Computed values

K$_2$FeRuO$_6$ [R3m, rhombohedral], uniaxially strained by -1.5% along [0001], zero transverse strain | OFR2 | electronic DOS in a window of about ±0.2 eV centered on the Fermi energy: 0.272 states/eV per atom | spin polarization around the Fermi energy: -12.13 % | largest local magnetic moment (spin contribution): 1.348 μB
rock-salt HgS [Fm$\bar{3}$m, cubic] | DFT-PBEsol | electronic DOS in a window of about ±0.2 eV centered on the Fermi energy: 0.464 states/eV per atom | average v$_F$: 6.024 10⁵ m/s | E − E(P3m1): 115.9 meV per atom
Fe2PdB2 [P4/mbm] | HISS | electronic DOS in a window of about ±0.2 eV centered on the Fermi energy: 0.225 states/eV per atom | spin polarization around the Fermi energy: -50.44 % | largest local magnetic moment (spin contribution): 2.966 μB
VTa$_3$C$_3$Si [R3m, rhombohedral] | DFT-PBEsol | electronic DOS in a window of about ±0.2 eV centered on the Fermi energy: 0.521 states/eV per atom
Am2O2BrCl [P4mm], +3% biaxial strain in the (100) plane, other dimensions held | DFT-r2SCAN (remark: doubtful) | electronic DOS in a window of about ±0.2 eV centered on the Fermi energy: 0.585 states/eV per atom | spin polarization around the Fermi energy: 100 %
BiTe [Fm-3m], +1.5% biaxial strain in the (001) plane, other dimensions held | OFR2 | electronic DOS in a window of about ±0.2 eV centered on the Fermi energy: 0.818 states/eV per atom | average v$_F$: 11.26 10⁵ m/s | strain-induced change in total energy: 6.527 meV per atom | avg. in-plane stress (+ = tension): 1.995 GPa
UCr$_2$ [Fd$\bar{3}$m, cubic] | WC | electronic DOS in a window of about ±0.2 eV centered on the Fermi energy: 1.618 states/eV per atom
Zr$_2$NiAu$_3$ [P4mm, tetragonal] | mBEEF | electronic DOS in a window of about ±0.2 eV centered on the Fermi energy: 0.332 states/eV per atom